Calculated properties

When a surface Ga atom (bonded to 2 O and 3 F; 1.2 Å below the surface's top heavy atom; one of 4 alike) of fluorinated β-Ga2O3(010), with 2.9 terminal F and 8.7 bridging F per nm² is calculated with HSE06 ΔSCF on r²SCAN+rVV10 geometries (remark: its lab check passed, but had no case like this; the surface is metastable, as it has a lower form; its calibration, in a metal, may not carry over), the EB(Ga 2p3/2) (E_vac = 0, calibrated to one experimental line) is 1125.84 eV. We ran HSE06 ΔSCF on r²SCAN+rVV10 geometries on a surface Ga atom (bonded to H and 3 O; 1.8 Å below the adsorbate-free surface's top heavy atom) beside reacted SiH4 (split into SiH3 (on O) and H (on Ga)) on clean a-InGaZnO₄ slab (coverage = 0.86/nm2) (remark: its lab check passed, but had no case like this; one small patch, and a learned potential made the glass; its calibration, in a metal, may not carry over; other products may be lower) and found that its Ga 2p3/2 BE (vs. E_vac of the adsorbate-free surface, one-point calibration to experiment) is 1123.09 eV. We ran r²SCAN ΔSCF on r²SCAN+rVV10 geometries on a Ga atom (bonded to 3 C, and to O of the surface) of intact adsorbed GaMe3 on clean α-Al₂O₃(0001) surface (coverage = 0.73/nm2) (remark: its lab check passed, but had no case like this; its calibration, in a metal, may not carry over; at best metastable, as a reacted form is lower) and found that its Ga 2p3/2 BE (vs. E_vac of the adsorbate-free surface, one-point calibration to experiment) is 1122.70 eV. When a Ga atom (in C4H10Ga; bonded to 2 C, and to 4 W of the surface) of reacted GaEt3 (split into C4H10Ga (on W) and C2H5 (on W)) on bare (110)-oriented tungsten surface (coverage = 0.88/nm2) is calculated with r²SCAN ΔSCF on r²SCAN+rVV10 geometries (remark: its lab check passed, but had no case like this; its calibration, in a metal, may not carry over; other products may be lower), the Ga 2p3/2 core-electron binding energy (CEBE) from EF on a scale anchored to one measured line is 1116.07 eV. When GaN(101̄0) with one OH adsorbed at each top-layer Ga site and one H at each top-layer N site is calculated with HSE06 ΔSCF on r²SCAN+rVV10 geometries (remark: its lab check passed, but had no case like this; its calibration, in a metal, may not carry over), the bulk-like Ga 2p3/2 binding energy at about 6 Å depth (vacuum-level reference, calibrated using one measured line) is 1122.23 eV. We ran PBEsol ΔSCF on r²SCAN+rVV10 geometries on a Ga atom (in ClGa; bonded to Cl, and to 2 Ru of the surface) of reacted GaCl3 (split into ClGa (on Ru) and 2 × Cl (on Al and Ru)) on bare RuAl(110) (coverage 1.00 per nm²) (remark: its lab check passed, but had no case like this; its calibration, in a metal, may not carry over; other products may be lower) and found that its Ga 2p3/2 core-electron binding energy (CEBE) from EF on a scale anchored to one measured line is 1116.43 eV. When a surface Ga atom (bonded to 4 As; 1.6 Å below the surface's top heavy atom; one of 8 alike) of GaAs(100)-(2×2), ending in As dimers with one H each is calculated with r²SCAN ΔSCF on r²SCAN+rVV10 geometries (remark: its lab check passed, but had no case like this; its calibration, in a metal, may not carry over), the EB(Ga 2p3/2) (E_vac = 0, calibrated to one experimental line) is 1121.55 eV. We ran HSE06 ΔSCF on r²SCAN+rVV10 geometries on a Ga atom (in C4H10Ga; bonded to 2 C, and to 2 N of the surface) of the adsorbed product of the step N-H* + GaEt3 → N-GaEt2* + C2H6 on β-Si3N4(0001) with 6.0 NH2 and 6.0 NH per nm² (coverage 0.67 per nm²) (remark: its lab check passed, but had no case like this; its calibration, in a metal, may not carry over; the product may have lower forms) and found that its Ga 2p3/2 BE (vs. E_vac of the adsorbate-free surface, one-point calibration to experiment) is 1120.33 eV. When a Ga atom (in C4H10Ga; bonded to 2 C, and to F of the surface) of reacted GaEt3 (split into C4H10FGa (with F from the slab, with no bond to the surface) and C2H5 (on Si)) on dimerized Si(100) (2×1) with a monolayer of F, one on each dimer atom (coverage = 0.85/nm2) is calculated with r²SCAN ΔSCF on r²SCAN+rVV10 geometries (remark: its lab check passed, but had no case like this; its calibration, in a metal, may not carry over; other products may be lower), the Ga 2p3/2 BE (vs. E_vac of the adsorbate-free surface, one-point calibration to experiment) is 1123.58 eV. When a Ga atom (in CH3Ga; bonded to C, and to 3 Co of the surface) of reacted GaMe3 (split into CH3Ga (on Co) and 2 × CH3 (on Co)) on bare Co(0001) (coverage 1.19 per nm²) is calculated with PBEsol ΔSCF on r²SCAN+rVV10 geometries (remark: its lab check passed, but had no case like this; its calibration, in a metal, may not carry over; other products may be lower), the Ga 2p3/2 core-electron binding energy (CEBE) from EF on a scale anchored to one measured line is 1116.29 eV. We ran r²SCAN ΔSCF on r²SCAN+rVV10 geometries on a Ga atom (bonded to 3 C, and to O of the surface) of intact adsorbed GaEt3 on O-precovered Ru(0001) (0.25 ML, hcp sites, 2×2) (coverage = 0.99/nm2) (remark: its lab check passed, but had no case like this; its calibration, in a metal, may not carry over; at best metastable, as a reacted form is lower) and found that its Ga 2p3/2 core-electron binding energy (CEBE) from EF on a scale anchored to one measured line is 1115.93 eV. When a Ga atom (bonded to 3 Br) of gaseous gallium tribromide (GaBr3) (isolated, in vacuum) is calculated with PBEsol ΔSCF on r²SCAN+rVV10 geometries (remark: its lab check passed, but lacked some of these elements; its calibration, in a metal, may not carry over), the EB(Ga 2p3/2) (E_vac = 0, calibrated to one experimental line) is 1125.52 eV. When a Ga atom (in C2H6Ga; bonded to 2 C, and to 2 Al of the surface) of reacted GaMe3 (split into C2H6Ga (on Al) and CH3 (on Al)) on bare (111)-oriented aluminum surface (coverage = 0.91/nm2) is calculated with PBEsol ΔSCF on r²SCAN+rVV10 geometries (remark: its lab check passed, but had no case like this; its calibration, in a metal, may not carry over; other products may be lower), the Ga 2p3/2 core-electron binding energy (CEBE) from EF on a scale anchored to one measured line is 1116.19 eV. We ran HSE06 ΔSCF on r²SCAN+rVV10 geometries on a Ga atom (in C2H6Ga; bonded to 2 C, and to O of the surface) of reacted GaMe3 (split into C2H6Ga (on O) and CH3 (on Si)) on dried amorphous SiO₂ surface with strained, exposed Si and a free OH density of 1.4 nm⁻² (coverage = 0.69/nm2) (remark: its lab check passed, but had no case like this; one small patch, and a learned potential made the glass; the surface is metastable, as it has a lower form; its calibration, in a metal, may not carry over; other products may be lower) and found that its Ga 2p3/2 BE (vs. E_vac of the adsorbate-free surface, one-point calibration to experiment) is 1123.71 eV. When a Ga atom (bonded to 3 C, and to O of the surface) of intact adsorbed GaMe3 on amorphous HfO2 with 6.7 OH per nm² (coverage 0.84 per nm²) is calculated with PBEsol ΔSCF on r²SCAN+rVV10 geometries (remark: its lab check passed, but had no case like this; one small patch, and a learned potential made the glass; its calibration, in a metal, may not carry over), the Ga 2p3/2 BE (vs. E_vac of the adsorbate-free surface, one-point calibration to experiment) is 1120.36 eV. When a surface Ga atom (bonded to 3 P; 0.6 Å below the surface's top heavy atom; one of 6 alike) of pristine GaP(110) is calculated with PBEsol ΔSCF on r²SCAN+rVV10 geometries (remark: its calibration, in a metal, may not carry over), the EB(Ga 2p3/2) (E_vac = 0, calibrated to one experimental line) is 1122.16 eV. We ran r²SCAN ΔSCF on r²SCAN+rVV10 geometries on a Ga atom (in C2H5Ga; bonded to C, and to 3 Rh of the surface) of reacted GaEt3 (split into C2H5Ga (on Rh) and 2 × C2H5 (on Rh)) on bare (111)-oriented rhodium surface (coverage = 1.01/nm2) (remark: its lab check passed, but had no case like this; its calibration, in a metal, may not carry over; other products may be lower) and found that its Ga 2p3/2 core-electron binding energy (CEBE) from EF on a scale anchored to one measured line is 1116.07 eV.